Compound, Symmetry, Functional, Enthalpy of formation [eV atom⁻¹]
Hf2ZrSiSe8, "P-42m, no. 111", DFT-r2SCAN, -1.04